Calculated properties

polar Pca2₁ HfO<sub>2</sub> containing Al on 6.25% of cation sites together with compensating O-site vacancies on 1.56% of O sites ((001) thin film under 0% biaxial strain, one quasirandom Hf<sub>30</sub>Al<sub>2</sub>O<sub>63</sub> supercell) was studied in DFT-LDA (remark: not checked against measurements), where its unit-cell edge length a equals 5.167 Å, its cell length b equals 4.959 Å and its c-axis lattice constant equals 4.987 Å.
Within DFT-LDA, Mg/O co-substituted B1-AlN (Mg on 2.08% of cation sites, O on 2.08% of anion sites) (fully relaxed, single Al<sub>47</sub>MgN<sub>47</sub>O SQS) (remark: not checked against measurements) is found to have a unit-cell edge length a of 4.015 Å.